Computed values

CCSD(T)//ωB97X-D3(BJ) predicts that the gas-phase ligand exchange CoCl2 + SiH3N(CH3)2 → Co(N(CH3)2)Cl + SiH3Cl (remark: not checked against measurements) has a reaction enthalpy at 298 K of 40.6 kJ/mol.
r2SCAN-D4//ωB97X-D3(BJ) gives the gas-phase formation of SiH3Br and BH2Br from SiH2Br2 and BH3 via ligand exchange (remark: not checked against measurements) a reaction enthalpy at 298 K of -4.7 kJ/mol.
CCSD(T)//ωB97X-D3(BJ) gives the gas-phase abstraction Si(CH3)3(N(CH3)2) + NH2 → Si(CH3)3(N(CH2)(CH3)) + NH3 a reaction enthalpy at 298 K of -66.7 kJ/mol.
PBE0-D3(BJ)//ωB97X-D3(BJ) gives the protonolysis reaction SiClI3(g) + HI(g) → SiI4(g) + HCl(g) a reaction enthalpy at 298 K of 8.3 kJ/mol.
PBE0-D3(BJ)//ωB97X-D3(BJ) gives the gas-phase ligand exchange Pt(CH3)2(CO)2 + GeH4 → PtH(CH3)(CO)2 + GeH3CH3 (remark: not checked against measurements) a reaction enthalpy at 298 K of -29.3 kJ/mol.
r2SCAN-D4//ωB97X-D3(BJ) gives the gas-phase silylation Cu(dmap)2 + SiH2Cl2 → Cu(SiHCl2)(dmap) + Hdmap (Hdmap: 1-dimethylamino-2-propanol, dmap: 1-dimethylamino-2-propoxide) (remark: not checked against measurements) a reaction enthalpy at 298 K of 84.4 kJ/mol.
r2SCAN-D4//ωB97X-D3(BJ) gives the gas-phase oxidative-addition pathway from Ru(CO)4 + GeH4 to RuH(GeH3)(CO)4 (remark: the same calculation in ωB97M-V missed its lab check on transition metals' reaction enthalpies) a reaction enthalpy at 298 K of -143.9 kJ/mol.
PW6B95-D3(BJ)//ωB97X-D3(BJ) predicts that the oxidative addition reaction [Ir(acac)] + CH4 → [IrH(acac)(CH3)] in the gas phase (acac: acetylacetonate) (remark: the same calculation in ωB97M-V missed its lab check on transition metals' reaction enthalpies) has a reaction enthalpy at 298 K of -130.6 kJ/mol.